DFT results

Within SCAN+rVV10, Ti2Fe (space group No. 139) (+1.5% biaxial strain in the (110) plane) is found to have an electronic DOS in a window of about ±0.2 eV centered on the Fermi energy of 1.104 states/eV per atom and an average band velocity magnitude at E_F of 2.547 10⁵ m/s.
Within r²SCAN+SOC, Pd2MnGa (space group No. 225) (on the lattice of Co2MnGa) is found to have an electronic DOS in a window of about ±0.2 eV centered on the Fermi energy of 0.384 states/eV per atom, a maximum local spin moment of 3.679 Bohr magnetons and a largest single-atom μ_orb (magnitude) of 0.010 Bohr magnetons.
Within vdW-DF-C09, AuHSe (space group No. 2) is found to have an electronic DOS in a window of about ±0.2 eV centered on the Fermi energy of 0.484 states/eV per atom.
Zn2Cd2S3Se (space group No. 123) was studied in BEEF-vdW, where its electronic DOS in a window of about ±0.2 eV centered on the Fermi energy equals 0.216 states/eV per atom.
Ti4CuRh (space group No. 123) was studied in AM05+SOC, where its electronic DOS in a window of about ±0.2 eV centered on the Fermi energy equals 0.602 states/eV per atom.
Within PBEsol, Zr5Cu2In (space group No. 139) (on the lattice of Zr5Cu2Al) is found to have an electronic DOS in a window of about ±0.2 eV centered on the Fermi energy of 0.801 states/eV per atom.
TiPt7 (space group No. 225) was studied in PBEsol, where its electronic DOS in a window of about ±0.2 eV centered on the Fermi energy equals 1.027 states/eV per atom.
Within HSE06, TiNbPd8 (space group No. 83) (at 2 GPa) is found to have an electronic DOS in a window of about ±0.2 eV centered on the Fermi energy of 0.617 states/eV per atom.
Ta3Ru (space group No. 123) (-0.75% biaxial strain in the (001) plane) was studied in r2SCAN, where its electronic DOS in a window of about ±0.2 eV centered on the Fermi energy equals 0.383 states/eV per atom, its average band velocity magnitude at E_F equals 6.095 10⁵ m/s, its elastic strain energy equals 2.528 meV per atom and its average in-plane stress (tensile positive) equals -3.082 GPa.
AuCu2Ag (space group No. 123) was studied in HSE06, where its electronic DOS in a window of about ±0.2 eV centered on the Fermi energy equals 0.222 states/eV per atom, its average band velocity magnitude at E_F equals 10.17 10⁵ m/s, its Voigt–Reuss–Hill shear modulus equals 31.51 GPa, its Hill Young's modulus E_H equals 86.96 GPa, its C11 equals 161.4 GPa and its C12 equals 87.00 GPa.
Within HSE03, KCu4S3 (space group No. 123) (-2% biaxial strain in the (001) plane) is found to have an electronic DOS in a window of about ±0.2 eV centered on the Fermi energy of 0.366 states/eV per atom.
YAl2BP4 (space group No. 44) was studied in PBEsol, where its electronic DOS in a window of about ±0.2 eV centered on the Fermi energy equals 0.310 states/eV per atom.